Calculated properties

compound, symmetry, functional, remark, formation energy referenced to the P4/mcc phases of TaTe₄ and NbTe₄ [meV/atom]
TaNbTe8, P422, PET-MAD-S 1.6 (machine-learned potential), doubtful: the cell and its end members may not have kept one structure, -1.176